Simulation summary

We ran r2SCAN+rVV10 on 1T-SnS2 monolayer, free-standing, with one top-side S point vacancy and one Re atom (where it lands from above) (remark: this method missed its lab check) and found that its height above the sheet's mid-plane is 1.76 Å.